Simulation summary

PBE+D3(BJ) run on Hg3S2Se (No. 5) finished: hole mass (harmonic mean over directions) = 1.313 m_e
PBE run on C40 VGe2 finished: volume = 14.8 Å³/atom
GFN1-xTB (tight binding) run on In4PAs2Sb (No. 38), +1.6% [010] uniaxial strain, lateral dimensions fixed finished: energy relative to the unstrained cell = 0.839 meV/atom, uniaxial stress, positive in tension = 0.664 GPa
PET-OMat-S (machine-learned potential) run on Mg4As2S (No. 187) finished: volume = 26.7 Å³/atom
PBE0@PBE run on In2SeS, sheet (remark: doubtful) finished: ionization potential = 7.09 eV
SevenNet-0 (machine-learned potential) run on MgAlCH (P4/mmm) (remark: doubtful: it relaxed to a cell whose proportions differ from the given one's by over 8%) finished: shear modulus (Hill average) = 86.79 GPa, Young's modulus (Hill average) = 223.0 GPa, elastic constant C11 = 367.5 GPa, elastic constant C12 = 130.1 GPa, elastic constant C13 = 77.98 GPa, elastic constant C33 = 275.9 GPa
PBEsol run on ZrTiS2Se2, sheet, uniaxial strain of +2% in the sheet plane, transverse to the shortest primitive vector finished: work function = 5.51 eV
PBEsol+D3 run on GaBNP (P-6m2), +1.6% uniaxial strain along [11-20] finished: energy relative to the unstrained cell = 4.040 meV/atom, uniaxial stress, positive in tension = 5.651 GPa